wurtzite gallium(III) nitride, F–F complex (FN–FN), charge +1, spin 1/2, about C1 symmetry, nucleus: Ga with 4 N at 1.94 to 1.95 Å, 3.2 Å from the atom with the most spin | HSE (remark: this charge is never the stable one; the isotropic part lacks core polarization) | isotropic ⁶⁹Ga hyperfine coupling a 62.5 MHz | axial ⁶⁹Ga hyperfine coupling b (A∥ = a + 2b) 4.47 MHz